* one adsorbed Ti atom on an Ir(111) substrate: r2SCAN+rVV10 d_min(adatom–Ir) at the lowest-energy adsorption site 2.37 Å, perpendicular height over the clean surface's highest atom, in the most favorable site 1.79 Å, Bader charge at the preferred adsorption site 1.34 e, size of the adatom's Hirshfeld spin moment at its lowest-energy binding site 0.00 μ_B, E_hcp − E_fcc -0.263 eV